Calculated properties

antipolar orthorhombic (Pbca) ZrO2 with Al on 6.25% of the cation sites and H on 3.12% of the anion sites, stress-free, one quasi-random Zr30Al2O62H2 cell
functional: DFT-PBEsol
remark: not checked against measurements
relative energy (polar Pca2_1 phase = 0): 5.7 meV per formula unit

tetragonal (P42/nmc) phase of ZrO2 doped with In on 6.25% of cation sites, with 1.56% of the O sites vacant for charge compensation, coherent with the (001) plane of the polar phase at 0% biaxial strain, in its own most stable orientation, one SQS supercell (Zr30In2O63)
functional: r2SCAN+rVV10
Q_Bader(O), mean: -1.34 e

vacancy on the Ga site near the interface of SiO2 and GaN (1-100), 3.4 Å into the GaN from interface 2, at a site bonded to 4 N, Fermi level at the VBM of GaN, against α-Ga
functional: DFT-HSE06
remark: one site in one model; a hybrid's energy for a metal is a doubtful reference; not checked against measurements
E_f (q = 0): 7.86 eV
E_f (q = -1): 9.38 eV
E_f (q = -2): 11.28 eV
E_f (q = -3): 13.83 eV

β-Ga2O3 (C2/m), Be on Ga's site next to Mg on Ga's site, charge -1, spin 1/2, on the Ga site with 4 O at a mean 1.84 Å and the Ga site with 6 O at a mean 2.00 Å, about C1 symmetry, nucleus: O with 1 Be at 1.66 Å and 2 Ga at 1.93 Å, 2.63 Å from the atom with the most spin
functional: r2SCAN on HSE06 geometries
eQV_zz/h at the ¹⁷O nucleus: 4.27 MHz
∫(ρ↑ − ρ↓) dV over the atom's Voronoi cell: 0.066 electrons

sphalerite ZnSe, Se-site As, q = -1
functional: DFT-PBEsol
onsite force constant Φii of the arsenic atom along any direction: 12.1 eV/Å²

Al2SiO5 glass, reaction Si-O + H2 → Si-H + H-O of one molecule with one Si-O bond, at the bond giving the lowest saddle point located
functional: rev-vdW-DF2 on r2SCAN+rVV10 geometries
remark: barely checked against measurements; a learned potential made the glass; probably about 0.2 eV too low, to judge by coupled cluster on molecules; the search is unsure in glasses with a metal; the attacked bond doesn't fully break
activation energy relative to the molecule's lowest-energy state next to the bond: 1.14 eV

monoclinic ZrO2 (P2_1/c), Zr-site Mo, lowest-energy configuration for each charge state
functional: DFT-r2SCAN
remark: not checked against measurements
(+/0) CTL above the VBM: 2.11 eV
linear pressure coefficient of ε(+1/0) − E_VBM: 12 meV/GPa
d(EC − ET)/dp, +1/0 level: -11 meV/GPa

a-InGaZnO (In:Ga:Zn = 1:2:1), O atom (neighbours Ga at 1.94 Å (which has 4 O), Ga at 2.12 Å (5 O), In at 2.15 Å (6 O), In at 2.30 Å (4 O); 2.18 Å from the defect) at an O vacancy with one H 3.5 Å away (charge -1; as H on metal; the missing O was bonded to 1 In and 2 Ga; the metals nearest to the vacant site are In at 1.5 Å, Ga at 1.7 Å, In at 2.6 Å, Ga at 2.9 Å and Ga at 3.2 Å)
functional: HSE06 ΔSCF on r2SCAN geometries
remark: not checked against measurements; a learned potential made the glass; metals trap two of the electrons, and in HSE06 such forms are almost never as stable as charge +1; without the cell's charged background, about 0.2 eV higher per unit of positive charge
O 1s core-level binding energy shift relative to the O average in the defect-free film: -1.31 eV

clean (001)-oriented monoclinic HfO2 surface, C atom (bonded to 3 H and N; one of 2 alike) of intact adsorbed HNMe2, θ = 0.95 nm⁻²
functional: r2SCAN ΔSCF on r2SCAN+rVV10 geometries
remark: not checked against measurements; the surface is metastable, as it has a lower form
C 1s XPS chemical shift relative to C bonded to 3 H and N in gaseous dimethylamine (HNMe2): 0.14 eV
initial-state part of the C 1s shift (relative to C bonded to 3 H and N in gaseous HNMe2): 1.41 eV
final-state (screening) part of the C 1s shift (relative to C bonded to 3 H and N in gaseous HNMe2): -1.27 eV

rutile GeO2 (P4_2/mnm), Ge-site Os, lowest-energy configuration for each charge state
functional: DD-r2SCAN
remark: the spin is unsure; not checked against measurements
(2+/+) CTL above the VBM: 0.96 eV
linear pressure coefficient of ε(+2/+1) − E_VBM: 4 meV/GPa
d(EC − ET)/dp, +2/+1 level: 49 meV/GPa

C (Fd-3m), Mg on a lattice site next to O on a lattice site, charge -1, spin 1/2, about Cs symmetry, nucleus: C with 4 C at 1.48 to 1.55 Å, 1.48 Å from the atom with the most spin, mean of 2 alike
functional: r2SCAN on HSE06 geometries
remark: in a test radical the isotropic part was over 25% off the all-electron value
¹³C isotropic hyperfine parameter a_iso: -27.1 MHz
axial component b of the carbon-13 hyperfine tensor (A∥ = a + 2b): 1.31 MHz

the reaction CH2C* → CHC* + H* on Rh(100)
functional: RPBE//rev-vdW-DF2
transition-state energy relative to the adsorbed reactant: 0.59 eV

pristine Ru(0001), band of the in-plane vibration of H bonded to three Ru (the lower in wavenumber of 2 such; one mode per cell) at the reacting site after the step C5H5* → C5H4* + H* (earlier: Cp is adsorbed alone), computational cell 1.0 nm² in area
functional: rev-vdW-DF2
remark: not checked against measurements; the product may have lower forms
integrated IR absorption intensity per cell, polarised along the surface normal: 0.0 km/mol

Zr2Al2O7 glass, one Ar atom, at the minimum-energy site of one simulation cell, centre 2.15 Å from the closest atom of the guest-free glass, closest contact Ar···O = 2.60 Å
functional: r2SCAN+rVV10
remark: not checked against measurements; a learned potential made the glass
solution energy E_sol (gas-phase reference, negative = bound): 1.23 eV
ΔZPE of dissolution: 0.03 eV

AlH(CH3)Cl on the mixed aluminum/ruthenium-terminated RuAl (110) surface
functional: rev-vdW-DF2
Al–Cl bond length in the adsorbate: 2.26 Å
Al–H bond length in the adsorbate: 1.92 Å

gaseous SeO2Cl2, name: dichlorodioxoselenium
functional: binary-encounter-Bethe (BEB) theory on G0W0 levels//ωB97X-D3(BJ)
remark: this method missed its lab check
peak electron-impact total ionization cross section (TICS): 12.2 Å²

amorphous In-Ga oxide (In:Ga = 1:1), In atom (bonded to 6 O; 3.75 Å from the defect) at interstitial H (charge -1; as H on metal; nearest metals Ga at 1.7 Å, In at 1.8 Å, Ga at 2.7 Å, In at 3.1 Å and Ga at 3.3 Å)
functional: HSE06 on r2SCAN geometries
remark: such values missed their lab check, which had only other elements; a learned potential made the glass; usually not the lowest form at this charge; includes a lasting rearrangement of the glass
nuclear quadrupole interaction constant C_Q(¹¹⁵In): -150 MHz

gaseous Li(Me-amd), name: (N,N'-dimethylacetamidinato)lithium
functional: G0W0@ωB97X-D3(BJ)//ωB97X-D3(BJ)
remark: not checked against measurements
electron binding energy of occupied level 2, numbered downward from the highest with degenerate levels taken together: 9.0 eV
electron binding energy of occupied level 3, numbered downward from the highest with degenerate levels taken together: 9.9 eV
electron binding energy of occupied level 4, numbered downward from the highest with degenerate levels taken together: 10.7 eV
electron binding energy of occupied level 5, numbered downward from the highest with degenerate levels taken together: 12.8 eV
electron binding energy of occupied level 6, numbered downward from the highest with degenerate levels taken together: 13.2 eV
electron binding energy of occupied level 7, numbered downward from the highest with degenerate levels taken together: 13.7 eV

a-InGaZnO4 (cooling rate 3 K/ps), O atom (neighbours Zn at 1.97 Å (which has 4 O), Zn at 2.13 Å (5 O), In at 2.18 Å (6 O), In at 2.21 Å (5 O)), undefected host, quenched structure no. 8, broadening width 1 eV, energies corrected to reproduce the experimental peak in ZnO
functional: r2SCAN with a full core hole
remark: not checked against measurements; a learned potential made the glass
σ_peak (O K-edge absorption, 1st of 3 peaks): 1.30 Mb
O K-edge absorption cross section at the 2nd of 3 peaks: 0.55 Mb
O K-edge XANES intensity at the top of peak 3 of 3 (as a cross section): 0.44 Mb

a-In-Zn-O (cation ratio In:Zn = 1:1), O atom (bonded to 3 In and 1 Zn; 3.25 Å from the defect) at interstitial H (charge -1; as a hydroxyl; nearest metals In at 2.6 Å, Zn at 2.6 Å, In at 2.6 Å, In at 2.9 Å and Zn at 2.9 Å)
functional: HSE06 on r2SCAN geometries
remark: such values missed their lab check; a learned potential made the glass; metals trap two of the electrons, and in HSE06 such forms are almost never as stable as charge +1; includes a lasting rearrangement of the glass
C_Q(¹⁷O): 3.42 MHz

Mn-for-Co substitution at the coincidence-site-lattice interface of CoSi2(111) (Si-terminated) and TaN(0001) (WC-type, Ta-terminated), on the most open Co position, 1 solute per 0.86 nm², 7:12 surface-cell ratio, 10.9° in-plane rotation, TaN under -2.2% and -2.2% strain
functional: DFT-r2SCAN
remark: not checked against measurements; an idealized interface, with no sites tried inside the TaN
energy of the segregated solute minus that of the solute on a substitutional site in bulk CoSi2: -0.79 eV

reaction Ir(EtCp)(chd)* → Ir(cyclo[CH2CHCHCHCHCH])(EtCp)* + H* on Ir(111) precovered with 5.6 CO per nm², 1.61 nm² cell, chd: 1,3-cyclohexadiene
functional: harmonic transition-state theory on optB88-vdW//rev-vdW-DF2
remark: the same calculation in rev-vdW-DF2 missed its lab check on clean surfaces' barriers; any barrier to entering the layer is left out; may be too fast, as any rise to the separated fragments isn't counted
log10(reaction probability per collision from the gas) at 300 °C, site blocking by the layer ignored: 0.0

Pt (Fm-3m), interstitial Ar (Ar_i) diffusion, Ar replacing Pt at rest, the Pt atom kicked out, gas reference Ar at 1 bar, dilute, no compounds formed
functional: RPBE + harmonic transition-state theory on rescaled r2SCAN geometries and vibrations
remark: not checked against measurements; run without spin, though r2SCAN would give the crystal moments; the small cell strains the interstitial, raising its energy; the small cell strains the saddle, raising its energy; the barrier differs much at the rougher settings that chose the path; reaching this path from the most stable site may cost more
log10 permeability in atoms/(m·s) at 100 °C: -135.9
log10 permeability in atoms/(m·s) at 400 °C: -68.4
log10 permeability in atoms/(m·s) at 800 °C: -37.0

zinc-blende CdTe (F-43m), interstitial Li, in the growth that favours it most, with chemical potentials relative to the elements of -1.25 eV for Li
functional: r2SCAN+rVV10 with HSE06 band edges
remark: a lower state may be missing; not checked against measurements
defect formation energy at the valence band maximum (q = +1): -0.75 eV
midgap formation energy: 0.04 eV